Computed values

Si (silicon), complex formed by Ag at a substitutional site and an interstitial H atom, charge -1, spin 1/2, about Cs symmetry, nucleus: Si with 4 Si at 2.35 to 2.36 Å, 3.8 Å from the atom with the most spin, mean of 2 alike, the higher in axial coupling's size of 2 such; PBEsol on HSE06 geometries (remark: not fully relaxed; the isotropic part lacks core polarization); ²⁹Si isotropic hf coupling (A_xx + A_yy + A_zz)/3: -10.8 MHz; anisotropic ²⁹Si hyperfine constant b (A∥ = a + 2b): -2.16 MHz
Cu3Al (Pmmn, #59), 0.2 at.% Al excess, a < b; r2SCAN + dilute-defect thermodynamics (remark: this method missed its lab check on diffusion in compounds); apparent activation energy of b-axis diffusion at 300 °C, Al vacancy mechanism, formation plus migration: 2.74 eV; apparent activation energy of b-axis diffusion at 300 °C, Cu vacancy mechanism, formation plus migration: 1.80 eV; apparent b-axis diffusion activation energy at 300 °C, Cu antisite–vacancy complex mechanism, formation plus migration: 3.25 eV; Q_eff for Cu interstitial-mediated diffusion, ∥ b, 300 °C (E_f + E_m): 3.40 eV
planar-constrained hexagonal h-Al0.67Sc0.33N with 8.33% of the cations replaced by In, cell and ions relaxed to zero stress, single Al28Sc16In4N48 SQS cell; r2SCAN+rVV10; cell volume per cation: 22.61 Å^3; ratio of lattice constants c/a: 1.253
bare TiN(100), (2,4-dimethylpentadienyl)(ethylcyclopentadienyl)ruthenium adsorbed on a full inhibitor layer of aniline (bound by aniline → C6H6N* + ½ H2; 4.5 per nm²), 1.78 nm² cell, gas at 10 Pa; transition-state theory on r2SCAN+rVV10 (remark: not checked against measurements; its electronic state is in doubt; with estimated vibrations); log10(equilibrium coverage) of the molecularly adsorbed species at 250 °C, as a fraction of sites and with reactions neglected: -10.6
P substituting for Ti at the (113) twin boundary in C54 TiSi2, most stable site, one solute atom per 0.72 nm², with a the shortest axis and c the longest; r2SCAN meta-GGA; shortest P–Si interatomic distance involving the solute: 2.44 angstrom; shortest P–Ti interatomic distance involving the solute: 2.56 angstrom; Bader charge on the P solute atom: -1.03 e; Voronoi polyhedral volume of the P solute atom: 15.6 Å^3
niobium–osmium neutral-atom pair in isolation, lowest state found, φ defined by V(r) = (Z_1Z_2e²/4πε_0r)φ(r); scalar-relativistic r2SCAN (remark: not checked against measurements; lacks spin-orbit coupling, which matters here); screening function φ(1.8 Å): -0.000145; screening function φ(2 Å): -0.000223
gas-phase dissociative ionization e⁻ + SiH3(OiPr) → SiH2(OiPr)⁺ + H + 2 e⁻; CCSD(T)//ωB97X-D3(BJ) (remark: not checked against measurements); E_th (thermochemical, 0 K): 10.70 eV
Ta2Si (I4/mcm), 0.2 at.% excess Ta; PBEsol + dilute-defect thermodynamics (remark: the same calculation in r2SCAN missed its lab check on diffusion in compounds; a lower path may exist); effective E_a of diffusion by the Si vacancy mechanism at 300 °C, basal plane, sum of formation and migration energies: 7.29 eV; Q_eff ⊥ c (300 °C, Si antisite-vacancy pair, formation + migration): 12.26 eV; Q_eff ⊥ c (300 °C, Ta antisite-vacancy pair, formation + migration): 6.27 eV; effective activation energy for Si interstitial-mediated diffusion in the basal plane at 300 °C (formation + migration): 9.26 eV
wurtzite AlN doped with 33.3% In on the cation sites, ε = +3% (biaxial), (0001) film, Al32In16N48 SQS supercell, collective wurtzite-to-wurtzite inversion via the layered-hexagonal geometry; DFT (PBEsol) (remark: the same calculation in r2SCAN+rVV10 missed its lab check; real films switch at far lower fields); intrinsic coercive field from max. dE/dP along the path, forward switching: 26.0 MV/cm; E_c (intrinsic, max. path slope, backward): 26.6 MV/cm
amorphous SiO2 (4.1 OH/nm²), etch step (*O)SiF3 + HF(g) + NH3(g) → *OH + NH3(g) + SiF4(g) (HF breaking the last Si-O back bond, with NH3 as the proton's relay; once the site has reacted with 2 HF), starting geometry around one Si atom: Si-F bonds of 1.56, 1.57 and 1.57 Å, Si-O bond of 1.60 Å, in a cell of 1.45 nm²; ωB97M-V//r2SCAN+rVV10 (remark: r2SCAN+rVV10 missed its lab check on barriers; one patch of a glass that a learned potential made; one site of one small amorphous model; the surface is metastable, as it has a lower form); energy barrier referenced to an intermediate: 0.65 eV; E_TS − E_separated reactants: -0.84 eV; activation energy of the reverse reaction, measured from an intermediate: 0.58 eV; E_a,overall (largest rise from any state to a later one, incl. desorption): 1.33 eV
Si0.5Ge0.5(100)-(2×1) with one H per dimer atom, after I substitution of 4.9 H per nm², reaction H(surface) + 1/2 I2(g) → I(surface) + 1/2 H2(g), periodic surface cell, 1.23 nm² in area; rev-vdW-DF2//r2SCAN+rVV10 (remark: r2SCAN+rVV10 missed its lab check on metals; one random arrangement of the alloy); cumulative average reaction energy up to this coverage, starting from zero: -0.95 eV
interstitial H2O (molecular or as 2 OH) in low-density amorphous InGaZnO4 (ρ = 5.53 g/cm³), at a site beside a void where it rests at charge 0 as two hydroxyls, with O bonded to Ga at 1.97 Å, Zn at 2.01 Å, and O bonded to Ga at 1.90 Å, Ga at 1.91 Å, Fermi level at the conduction band minimum, against water vapour; HSE06 hybrid DFT (remark: a learned potential made the glass; not checked against measurements, and a related check on crystals missed; without dispersion; one site in one model; includes a lasting rearrangement of the glass); defect formation energy E^f[X^q] for q = 0: -0.85 eV